Formula  Space group  Functional  Total (electronic + ionic) dielectric constant
triclinic LaAu₅S₄  P-1  r2SCAN  18
orthorhombic Rb₂MnSe₂  Ibam  r²SCAN+rVV10 and HSE06  7
rhombohedral LuCuO₂  R-3m  r2SCAN  10
Ag2BeSnSe4  I-4  r²SCAN and r²SCAN+rVV10  11